Simulation summary

formula & space group & method & remark & formation enthalpy [eV per atom] \\
\hline
La2ErAg & I4/mmm & PBEsol & - & -0.15 \\
CaLaAuCd & F-43m & r2SCAN & - & -0.61 \\
MnFe5Pt2 & I4/mmm & optPBE-vdW & doubtful: it includes the strain energy of another functional's geometry & -0.02 \\
TiNb$_5$C$_3$ (titanium niobium carbide) & #146 & PBEsol & - & -0.57 \\
Ta-Pt compound TaPt$_3$ & #225 & PBEsol & - & -0.42 \\
Hf-Rh-Pd-Zn compound HfRhPdZn & #119 & PBEsol & - & -0.76 \\
LuInCl2Br4 & C2 & rev-vdW-DF2 & - & -1.65 \\
Ca2Cu2Zn & Immm & PBEsol & - & -0.17 \\